Within r²SCAN+rVV10//rev-vdW-DF2, O3(a) → O2(a) + O(a) on Ir(111) precovered with 1.9 hexafluoroacetylacetonato ligands/nm² (1.61 nm² cell, hfac: hexafluoroacetylacetonate) (remark: the same calculation in rev-vdW-DF2 missed its lab check on clean surfaces' barriers; the layer rearranges into a higher form than its reference, and a lower one may exist; an adsorbed state may be short-lived; it may split as it lands; no saddle, as the path falls straight to the products) is found to have an energy of the proposed path's top above the adsorbed reactant of 0.09 eV.
Within optB88-vdW//rev-vdW-DF2, the surface reaction MoO2I2_ads → MoOI2_ads + O_ads on tetragonal MoSi2(110) terminated by both Mo and Si atoms (remark: the same calculation in rev-vdW-DF2 missed its lab check; it probably has a faster way to split; no saddle, as the path falls straight to the products) is found to have an energy of the proposed path's top above the adsorbed reactant of 0.13 eV and an energy of the proposed path's top relative to the gas-phase reactant of -4.28 eV.